Simulation summary

When Ir₂W₂PO₉ in Pm (middle dopant–dopant configuration) is calculated with r2SCAN, the electronic density of states near the Fermi level (within about 0.4 eV) is 0.274 states/eV per atom.

We ran PBEsol+SOC on HfTiNbMn₃ in I4/mmm and found that its electronic density of states near the Fermi level (within about 0.4 eV) is 0.928 states/eV per atom, its maximum local spin moment is 1.551 Bohr magnetons and its maximum on-site orbital magnetic moment (absolute value) is 0.010 Bohr magnetons.

We ran LDA on A15 Nb3Ga in Pm-3n and found that its electronic density of states near the Fermi level (within about 0.4 eV) is 1.221 states/eV per atom.

We ran PBEsol on a neutral Ga antisite on the Ca site (Ga(Ca)) in Ca₂Cu₃InGa₄ in P-4m2 (30-site supercell) and found that its electronic density of states near the Fermi level (within about 0.4 eV) is 0.420 states/eV per atom.

We ran r2SCAN on Li incorporated on the In sublattice (Li(In)) in A15 Nb₃In (1 of 8 replaced) and found that its electronic density of states near the Fermi level (within about 0.4 eV) is 1.242 states/eV per atom.

When Sn substituting for Al in Ti2Cu3Al in P63/mmc (1 in 6) is calculated with PBEsol, the electronic density of states near the Fermi level (within about 0.4 eV) is 0.879 states/eV per atom, the DOS spin polarization near EF is 18.08 %, the total magnetic moment per cell is 15.87 Bohr magnetons and the maximum local spin moment is 1.032 Bohr magnetons.

We ran vdW-DF-cx on Ir₃Si in I4/mcm and found that its electronic density of states near the Fermi level (within about 0.4 eV) is 0.607 states/eV per atom.

When a neutral Si antisite on the Mo site (Si(Mo)) in WMoGe₂Si₂ in P4/mmm (24-site supercell) is calculated with PBEsol, the electronic density of states near the Fermi level (within about 0.4 eV) is 0.313 states/eV per atom.